Computed values

crystal, space group, system, theory, result, measured
BaP2, P2_1/c, -, "AMSET without the carriers' screening of phonons (r²SCAN's bands fitted to HSE06's, with spin-orbit coupling)", "POP share of the total electron scattering rate at 600 K (pure crystal) 98 %; ratio of the maximum n-type power factor along the best axis to the worst-axis power factor at the same carrier concentration (AMSET, 600 K) 2.4; AMSET-calculated best-axis power factor (PF) at 600 K, maximized over electron concentration 6.7 μW/(cm K²); n-type electrical conductivity from AMSET at a carrier density of 10¹⁹ cm⁻³ and T = 600 K 25 S/cm; μe (n = 10¹⁹ cm⁻³, 600 K, AMSET) 16 cm²/Vs", -
Cu4HfTe4, I-42m, -, r²SCAN+rVV10, formation enthalpy -0.33 eV/atom, -
La2Zn15Al2, R-3m, -, linear response in r²SCAN, electron-phonon coupling parameter λel-ph 0.26, -
GeO4Ti, I4_1md, -, r2SCAN, theoretical direct gap Eg^dir 1.85 eV, -
"hausmannite (manganese(II,III) oxide)", -, -, Boltzmann equation in r²SCAN+U, "coherence fraction κC/κL at 300 K (r2SCAN+U, BTE) 3.84 %; mean fractional phonon linewidth ⟨Γ/ω⟩ at T = 300 K from r²SCAN+U 1.5 %", -
barium tetratitanate, Pmmn, -, TASK, theoretical min. direct gap minus Eg (TASK mGGA) 0.23 eV, -
tetragonal dimanganese antimonide, -, -, r2SCAN, density 6.77 g cm⁻³; energy above the convex hull of competing phases -1 meV/atom; cohesive energy 3.16 eV/atom; Fermi-level density of states 0.51 per eV per atom, density 7 g/cm³
Ru3W, P6_3/mmc, -, "Eliashberg theory (on r²SCAN's linear response, with PBEsol's spin-orbit correction)", "clean-limit coherence length (r2SCAN, with any SOC correction) 27 nm; r2SCAN λ⟨ω²⟩ with spin-orbit correction where applied 336 meV²; logarithmic average phonon frequency ω_log in r2SCAN, including any spin-orbit correction 17.7 meV", -
A15 niobium-tin (211), Pm-3n, -, r2SCAN, work function 3.97 eV, -
PdCd6, Cmcm, (110) surface, r2SCAN, work function 3.95 eV, -
Se3SnTl, P-1, -, "AMSET without the carriers' screening of phonons (r²SCAN's bands fitted to HSE06's, with spin-orbit coupling)", "AMSET-calculated hole mobility μh at 900 K 1 cm²/Vs; p-type PF_max (AMSET, 900 K) 3.2 μW/(cm K²); p-type Seebeck coefficient S (10¹⁹ cm⁻³, 900 K, AMSET) 525 uV/K; p-type zT_max at 900 K for an assumed κ_lat 0.25; hole drift mobility along the second-best axis at T = 900 K from AMSET 1 cm²/Vs; Fröhlich scattering rate for holes in the pristine material at 900 K 742.4 per ps", -
NiPdSi2, P2_1/m, -, "r²SCAN, intrinsic part, bands filled at 300 K", r²SCAN intrinsic SHC for a spin current polarized along its flow direction 55 ħ/e S/cm; spin Hall conductivity (r2SCAN) 22 ħ/e S/cm, -
GeSc3Se2, Immm, -, r2SCAN, density 4.90 g cm⁻³; energy above the convex hull of competing phases -19 meV/atom; cohesive energy 5.11 eV/atom; Fermi-level density of states 0.31 per eV per atom, -
barium dititanate, Pnma, "gap: HSE06, wavelength: 589, thickness: 500", "r²SCAN with independent particles and HSE06's gap, at long wavelengths", long-wavelength refractive index (IPA) 2.042; static birefringence Δn (IPA) 0.104, -
VSBr, I-4m2, -, r2SCAN, density 4.09 g cm⁻³; energy above the convex hull of competing phases 10 meV/atom; cohesive energy 4.18 eV/atom, -
AlGeTi6, P-6m2, -, isotropic Eliashberg theory in r²SCAN, isotropic Migdal–Eliashberg critical temperature 1.0 K, -